Computed values

- NH-decorated oxygen vacancy close to the a-SiO₂/a-InGaZnO₄ interface in model 2, a-SiO₂ side of interface 2, d = 5.7 Å: DFT-HSE06 (remark: one site in one model; not checked against measurements) binding energy (positive if bound) relative to a free NH radical, charge 0 before and after 7.02 eV, binding energy with respect to a gas-phase NH radical (positive when bound) for EF at the valence band edge of amorphous InGaZnO₄ 1.87 eV, Eb(NH) (free-radical reference, EF at mid-gap of a-InGaZnO₄, positive if bound) 4.50 eV, binding energy with respect to the gas-phase NH radical (positive when bound) for EF at the conduction band edge of amorphous InGaZnO₄ 7.02 eV
- m-ZrO₂, interstitial Ni (Niᵢ): DD-RSH-CAM (remark: a lower state may be missing; this method missed its lab check on levels) free-to-bound emission linewidth at 300 K (hole capture in charge state +1) 0.68 eV
- compacted SiO₂ glass, one NH3 molecule, at rest in the lowest-energy site of one cell, centered 2.37 Å from the nearest atom of the pristine glass, shortest contact N–Si 2.05 Å: r2SCAN+rVV10 (remark: the glass is a bond-switching model) molecular Bader charge 0.05 e, maximum bond length in the molecule 1.023 Å, maximum host-atom displacement 0.34 Å, glass deformation energy E_def 1.10 eV
- freestanding Hf₀.₅Zr₀.₅O₂ membrane with (001) faces and 6 cation layers, derived from the polar oIII polymorph (Pca2_1), polar axis c, Hf and Zr in alternate planes, at -1.5% biaxial strain, with 1 × (OH⁻ added on the positive face and H⁺ added on the negative face) per 26 Å² cell: one-shot HSE06 on r2SCAN+rVV10 orbitals and geometries (remark: not checked against measurements; sensitive to the arrangement of H; the k-mesh can miss a band edge) χ (bulk CBM, P⁺ surface) 1.70 eV, electron affinity (EA) based on the bulk conduction band edge, on the face with negative polarisation charge 2.14 eV
- 2H-WSe₂, vacant Se site paired with a P atom occupying a Se lattice site (Va_Se–P_Se), 2H polytype, at the measured lattice, charge 0, C3v symmetry, local vibrational mode: the highest of 2: DFT-HSE06 harmonic vibrational wavenumber 401 1/cm
- m-HfO₂ (-111) slab in vacuum (P21/c, 5 cation layers), O → NH substitution, 2 per 44 Å² on each side: one-shot HSE06 on r2SCAN+rVV10 orbitals and geometries (remark: not checked against measurements; sensitive to the arrangement of H; the k-mesh can miss a band edge) ionization energy averaged over both surfaces 6.22 eV, EA (average of both surfaces) 1.10 eV, computed energy band gap (counting any surface states) 5.13 eV
- cubic NiAl (Pm-3m, No. 221), vacant Al site (Va_Al): RPBE + defect scattering theory (remark: not checked against measurements) residual resistivity increase per at.% of defects, dilute limit 4.98 μΩ cm per at.%
- pristine Mo(110), inhibitor layer of (diethylamino)trimethylsilane (bound by SiMe3(NEt2) → C4H10N* + SiC3H9*), 1.54 nm² supercell, coverage of 0.7 molecules/nm²: r2SCAN+rVV10 vdW surface coverage fraction 0.41, maximum gap diameter, d_max 7.2 Å, average elevation of the molecules' outermost atoms above the surface 4.5 Å
- monoclinic Ga₂O₃, vacancy-mediated C diffusion on the O sublattice, path: the lowest for long-range travel along one line, charge 0: DFT-HSE06 (remark: a rival form or path lies close; not checked against measurements) lowest principal value of the elastic dipole difference, saddle point minus orientation-averaged ground state (positive = expansive) -27.1 eV, intermediate principal component of the activation elastic dipole, saddle point minus orientation-averaged ground state (positive if it expands the crystal) -4.6 eV, largest principal value of the saddle-point elastic dipole tensor relative to the orientationally averaged ground-state dipole tensor (positive for lattice expansion) 10.8 eV
- gaseous NbCl: PBE0-D3(BJ) Nb-Cl bond length (central atom to ligand) 2.289 Å, central Nb atomic charge from intrinsic atomic orbitals 0.40 e, net Bader charge on the Nb center 0.63 e
- (2×2)-O/Ru(0001) (0.25 ML, hcp hollow), C atom (bonded to H and 2 C) of intact adsorbed hexafluoroacetylacetone (enol), 0.99 nm⁻² coverage: r2SCAN ΔSCF on r2SCAN+rVV10 geometries (remark: its lab check passed, but had no case like this) binding energy Eb of the carbon 1s level with respect to the Fermi energy after calibration to one experimental line 284.12 eV
- Si–O bond-breaking reaction of the SiO₂ model cluster Si(OSiH₃)₂(OH)-OSiH₃ with HF and H₃PO₄ in water, 3 more waters included explicitly, 1 mol dm⁻³ etchant with its components already associated, proceeds associatively: r2SCAN-D4/SMD//B3LYP-D4 (remark: this method missed its lab check) G_rel of the reactant complex (RC) at 25 °C, with the infinitely separated reactants set to zero 22.7 kJ mol⁻¹, G(TS1) − G(separated reactants) for Si–F formation at 25 °C 53.9 kJ mol⁻¹, Gibbs free energy at 25 °C of adduct intermediate Int1 referenced to the infinitely separated reactants 38.4 kJ mol⁻¹, ΔG(separated reactants → adduct Int2) at 25 °C 35.2 kJ mol⁻¹, free energy at 25 °C of the third activated complex (cleavage of the Si-O bond) with the separated reactants taken as zero 39.7 kJ mol⁻¹, relative free energy of the product complex (PC) at 25 °C, with the sum of the isolated reactants set to zero 15.3 kJ mol⁻¹
- cubic Cu (Fm-3m, No. 225), free-standing (100) slab, 1.07 nm thick,, thickness: 6 atomic layers, top-side adsorbate: ordered O at 7.8 atoms/nm², temperature: 300 K, transport direction: [001]: DFT-r2SCAN (remark: not checked against measurements) width-normalised Sharvin conductance GSh/W 11.2 G₀/nm, specific ballistic conductance Gb/A 0.809 ×10¹⁵ S/m², ratio of ballistic conductance per cross-sectional area to that of the bulk 0.731, conductivity relative to bulk at the same constant relaxation time 0.604, ballistic conductance relative to the clean film along the same crystal direction 0.796
- bare Rh(111) surface, surface Rh atom (bonded to 9 Rh, and to O of the adsorbate; 0.1 Å above the adsorbate-free surface's top heavy atom) beside intact adsorbed EtOH, 1.01 nm⁻² coverage: r2SCAN ΔSCF on r2SCAN+rVV10 geometries binding energy Eb of the rhodium 3d5/2 level with respect to the Fermi energy after calibration to one experimental line 307.02 eV, rhodium 3d5/2 core-electron binding energy shift (ΔCEBE) from the same level in the substrate -0.20 eV, Rh 3d5/2 BE shift from the substrate line (initial-state part only) -0.33 eV, relaxation contribution to the Rh 3d5/2 chemical shift with respect to the substrate peak 0.13 eV
- the gas-phase reaction Ti(NiPr2)4 → Ti(NiPr2)3 + NiPr2: a collision-limit estimate on ωB97M-V//PBE0-D3(BJ) (remark: not checked against measurements) log10(k∞,max/s⁻¹) at 200 °C -2.0, log10(k∞,max/s⁻¹) at 300 °C 2.3, log10(k∞,max/s⁻¹) at 400 °C 5.3
- gaseous InOI, name: iodooxoindium: PBE0-D3(BJ)//ωB97X-D3(BJ) (remark: not checked against measurements) vertical ionization energy 9.05 eV, adiabatic ionization potential with rearrangement of the cation 7.76 eV, EA_ad 2.16 eV
- cleavage of adsorbed SiCl₃F into adsorbed SiCl₃ and one F adatom on the Si-terminated (021) face of TiSi₂ in the C49 structure (lattice constants ordered a < c < b): harmonic transition-state theory on rev-vdW-DF2 (remark: this method missed its lab check on barriers; DFT didn't follow the whole path) log10(k1/s⁻¹), forward step, T = 200 °C 6.7, log10(k1/s⁻¹), forward step, T = 300 °C 7.6, log10(k1/s⁻¹), forward step, T = 400 °C 8.3, log10 of the backward rate constant in site⁻¹ s⁻¹ at 300 °C and unit coverages 2.8, common logarithm of the reaction probability per molecule striking the surface from the gas at 300 °C -5.8
- rock salt YAs, r2SCAN lattice parameters and atomic positions: DFT-PBEsol product of bulk resistivity and electron mean free path, ρ₀λ, for constant mean free path 61.6 ×10⁻¹⁶ Ω m²
- C₂H₆ on the TiN(111) surface passivated by 1 ML of oxygen in the next nitrogen lattice sites, a third of it O-H groups and the rest bare O, adsorbed without dissociation, 1.08/nm²: r2SCAN+rVV10 (remark: an idealized termination) net atoms-in-molecules (Bader) charge on the adsorbate 0.00 e, work function change upon adsorption 0.02 eV
- surface reaction Ta(NH)Br(a) → TaNBr(a) + H(a) on the N termination of ε-TaN(10-11): rev-vdW-DF2 (remark: this method puts whole depositions too far uphill) energy change of the surface reaction, each species adsorbed on its own -0.70 eV
- elementary step IrH(PF₃)₃* → IrH(PF₃)₂* + PF₃* on IrAl(110) with mixed Al/Ir termination: rev-vdW-DF2 (remark: this method puts whole depositions too far uphill) energy change of the surface reaction, each species adsorbed on its own -0.82 eV
- the gas-phase dissociation GaMe(OEt) → GaMe + OEt: PBE0-D3(BJ)//ωB97X-D3(BJ) (remark: not checked against measurements; a structure keeps a stray imaginary mode) ΔE_diss(0 K) 2.20 eV
- auricupride (Cu₃Au), grain-boundary-free, perfectly rough surfaces (p = 0), orientationally averaged: PBEsol + a Boltzmann size-effect model (remark: not checked against measurements; its bulk resistivity comes from a calculation that missed its lab check) resistivity of a 5 nm wide square wire at 295 K 21.9 micro-ohm cm, resistivity of a 10 nm wide square wire at 295 K 12.6 micro-ohm cm, resistivity of a 20 nm wide square wire at 295 K 7.85 micro-ohm cm, resistivity of a 50 nm wide square wire at 295 K 4.94 micro-ohm cm
- F + F system (two neutral atoms in free space), lowest-energy state found, classical scattering from the repulsive branch, as a function of c.m. collision energy: scalar-relativistic CCSD(T) (remark: not checked against measurements) diffusion cross-section Q⁽¹⁾ at E = 100 eV 1.42 Å²